ScZr3Ti2 (space group P-62m) was studied in r²SCAN (remark: metallic, and in good metals electrons carry most of the heat), where its bulk over shear modulus equals 2.26, its longitudinal sound speed equals 5.08 km/s, its transverse sound speed equals 2.68 km/s, its mean sound speed equals 3.00 km/s, its Debye temperature equals 319 K and its minimum lattice thermal conductivity equals 0.74 W/(m K).